Computed values

Crystal	Symmetry	Method	Unscreened plasma energy of free electrons [eV]	Least unscreened plasma energy over polarisations [eV]	Lowest plasmon [eV]	Plasmonic quality −ε1/ε2 at 633 nm	Sunlight absorbed by an opaque piece [%]	Daylight through a 10 nm film [%]
Ag2IrSc3	No. 65	r2SCAN meta-GGA	4.37	3.96	11.64	0.39	42	48
Mo6NbTi	No. 38	r2SCAN meta-GGA	6.73	6.42	11.14	0.10	32	15